Calculated properties

| crystal | system | functional | remark | reaction Gibbs energy Δ_rG at 200 °C and 1 bar [kJ/mol] | reaction Gibbs energy Δ_rG at 300 °C and 1 bar [kJ/mol] | reaction Gibbs energy Δ_rG at 400 °C and 1 bar [kJ/mol] |
|---|---|---|---|---|---|---|
| gas-phase reaction Hf(CH3O)3Cp + HOSiH2OSiH2OH → Hf(OSiH2OSiH2OH)(CH3O)2Cp + CH3OH | second reactant: a molecular model of a pair of neighbouring silanols; surface modeled: silica | ωB97M-V//ωB97X-D3(BJ) | not checked against measurements; the new group bends back onto the metal, which a surface may not allow | -19.5 | -14.4 | -9.5 |